DFT results

| crystal | space group | system | theory | E_vac − E_F [eV] |
|---|---|---|---|---|
| Pd2AuAl | P4/mbm | (100) surface | r²SCAN | 4.20 |
| ScNiSi | Pnma | (101) surface, no spin | r²SCAN | 3.34 |